DFT results

We ran derived from HSE06, and from the study of a defect (r2SCAN, against HSE06's band edges, with one trapped carrier's self-interaction removed) on Na$_{Zn}$ in Cs$_8$LiZn$_{10}$AsS$_{16}$ (space group P1) and found that its distance of the dopant's acceptor level from the nearer band edge is 1.17 eV. We ran derived from HSE06, and from the study of a defect (r2SCAN, against HSE06's band edges, with one trapped carrier's self-interaction removed) on Sn on Sb's site in CsSbSe2 (space group C2/c) and found that its distance of the dopant's acceptor level from the nearer band edge is 1.12 eV.